Computed values

Q: What does PBEsol give for a substitutional oxygen dopant in Si (off-site O (O_i-vacancy-like), q = -1, total spin moment 1 μ_B) (remark: from a small supercell, whose images affect the defect strongly; rough, as an atom is too loosely held to be harmonic; sensitive to a small gap between the defect's levels)?
A: The stretching force constant between O and Si (the 2 nearest Si among the neighbors of O and of its starting site) is 16.1 eV/Å² and the stretching force constant between O and Si (the 3rd to 4th nearest Si among the neighbors of O and of its starting site) is 0.6 eV/Å².